First-principles data

Formula & System & Theory & Remark & Result \\
\hline
dissociation of adsorbed SiH$_3$CH$_3$ into adsorbed SiH$_2$CH$_3$ and H on Co/Si-terminated CoSi(100) at a preadsorbed Si coverage of 13.7 nm⁻² & slab area 1.17 × 10⁻¹⁴ cm² per cell & r²SCAN+rVV10//rev-vdW-DF2 & the same calculation in rev-vdW-DF2 missed its lab check on clean surfaces' barriers; the slab's lower magnetic state isn't used & activation barrier from the adsorbed reactant 0.59 eV; reverse activation barrier from the separately adsorbed products 1.67 eV; energy of the transition state relative to the gas-phase reactant 0.27 eV \\
surface reaction CH$_3$CNCH$_2$_ads → CH$_3$CNCH_ads + H_ads on CoSi$_2$(110), Co/Si termination & - & r²SCAN+rVV10//rev-vdW-DF2 & the same calculation in rev-vdW-DF2 missed its lab check & activation barrier from the adsorbed reactant 0.89 eV \\
HCHO* → HCO* + H* on Mo(110) precovered with 10.7 F/nm² & slab area 1.12 × 10⁻¹⁴ cm² per cell & rev-vdW-DF2 & this method missed its lab check on clean surfaces' barriers; the layer rearranges into a higher form than its reference, and a lower one may exist; the layer has a lower arrangement that the search missed & activation barrier from the adsorbed reactant 0.45 eV; reverse activation barrier from the separately adsorbed products 0.92 eV \\
the reaction Ru(MeCp)2* → Ru(MeCp)* + (MeCp)* on Ru(0001) precovered with 10.1 H per nm² & 1.59 nm² cell & RPBE//rev-vdW-DF2 & the search may have missed a lower arrangement of the layer; DFT didn't follow the whole path; the reactant is unbound in this method, so this means little & activation barrier from the adsorbed reactant 1.78 eV \\
the reaction N2O* → NO* + N* on Ir(111) precovered with 3.1 acac per nm² & 1.61 nm² cell, acac: acetylacetonate & optB88-vdW//rev-vdW-DF2 & the same calculation in rev-vdW-DF2 missed its lab check on clean surfaces' barriers; an adsorbed state may be short-lived; the layer has a lower arrangement that the search missed; the barrier may be far too high, as the path may not begin at the reactant's lowest pose; the search may have missed a lower arrangement of the layer & activation barrier from the adsorbed reactant 0.91 eV \\
Al(Me-amd)(CH$_3$)$_2$* dissociation into Al(Me-amd)(CH$_3$)* and CH$_3$* on Al/Ru-terminated RuAl(110) & Me-amd: N,N'-dimethylacetamidinate & r²SCAN+rVV10//rev-vdW-DF2 & the same calculation in rev-vdW-DF2 missed its lab check; the slab's lower magnetic state isn't used & activation barrier from the adsorbed reactant 0.29 eV; energy of the transition state relative to the gas-phase reactant -2.18 eV \\
C$_2$H$_6$(ads) → C$_2$H$_5$(ads) + H(ads) on HfSi(210) (Si termination, b < c < a setting) & - & rev-vdW-DF2 & this method missed its lab check & activation barrier from the adsorbed reactant 1.08 eV; energy of the transition state relative to the gas-phase reactant 0.66 eV \\
the reaction Al(CH3)2Cl* → Al(CH3)2* + Cl* on Al-terminated θ-CuAl2(001) precovered with 2.2 dmap per nm² & 1.83 nm² cell, dmap: 1-dimethylamino-2-propoxide & RPBE//rev-vdW-DF2 & the surface itself rearranges; getting through the layer probably has a higher barrier & activation barrier from the adsorbed reactant 1.00 eV; energy of the transition state relative to the gas-phase reactant 0.60 eV \\
dissociation of adsorbed SiH$_3$Cl into SiH$_2$Cl* and H* on the Ru/Si-terminated (110) surface of CsCl-type RuSi at an O precoverage of 13.4 nm⁻² & slab area 0.97 × 10⁻¹⁴ cm² per cell & RPBE//rev-vdW-DF2 & the surface itself rearranges; the layer rearranges into a lower form than its reference; it may split as it lands; the layer has a lower arrangement that the search missed; counts from the reactant's rearranged layer; may include a further rebuilding of the surface; the reactant is unbound in this method, so this means little & activation barrier from the adsorbed reactant 2.21 eV \\
cyclo[CH(SiI$_3$)CHCHCHCH]* → cyclo[CH(SiI$_2$)CHCHCHCH]* + I* step on tetragonal MoSi$_2$(110) (Mo/Si termination) & - & optB88-vdW//rev-vdW-DF2 & the same calculation in rev-vdW-DF2 missed its lab check; an earlier saddle may be higher & activation barrier from the adsorbed reactant 0.27 eV; energy of the transition state relative to the gas-phase reactant -2.76 eV \\
reaction Pt(MeCp)(CH3)2* → Pt(CH3)2* + (MeCp)* on Si-terminated PtSi(011) (axes b < a < c) & - & RPBE//rev-vdW-DF2 & - & activation barrier from the adsorbed reactant 0.32 eV \\
CH$_3$N(a) → CH$_2$N(a) + H(a) on the Al-terminated (10-11) face of Ni$_2$Al$_3$ & - & RPBE//rev-vdW-DF2 & - & activation barrier from the adsorbed reactant 0.75 eV \\
the reaction Hf(NH2)F3* → Hf(NH)F3* + H* on Hf/N-terminated HfN(100) & - & r²SCAN+rVV10//rev-vdW-DF2 & the same calculation in rev-vdW-DF2 missed its lab check; the barrier may be too low, as DFT didn't follow the whole path & activation barrier from the adsorbed reactant 0.93 eV \\
the reaction Rh(CH2CHCH2)2* → Rh(CH2CHCH2)(CH2CHCH)* + H* on Rh(100) & - & optB88-vdW//rev-vdW-DF2 & the same calculation in rev-vdW-DF2 missed its lab check & activation barrier from the adsorbed reactant 0.43 eV \\
formation of SiCl$_3$* and H* from SiHCl$_3$* on the Ni/Si-terminated NiSi(111) slab with CH$_2$CHCH$_2$ preadsorbed at a surface density of 1.7 nm⁻² & slab area 1.16 × 10⁻¹⁴ cm² per cell & RPBE//rev-vdW-DF2 & the reactant is unbound in this method, so this means little & activation barrier from the adsorbed reactant 0.44 eV \\
CH$_2$CHCCH(a) → CHCHCCH(a) + H(a) on the Al-terminated (100) face of NiAl & - & rev-vdW-DF2 & this method missed its lab check & activation barrier from the adsorbed reactant 1.17 eV; energy of the transition state relative to the gas-phase reactant -2.65 eV \\